compound; case; theory; remark; stable charge state at the VBM of amorphous La2O3 [e]; equilibrium defect charge in the n-type limit, EF = EC of amorphous La2O3 [e]
O vacancy with 2 added H atoms near the amorphous La2O3/amorphous SiO2 interface; 1.6 Å deep in a-SiO2, measured from interface 1; TASK; "one site in one model; shallow levels aren't counted; the passivant doesn't stay bonded at the defect; the defect moves or rebonds away from this site; its depth differs with its charge"; 4; 0.00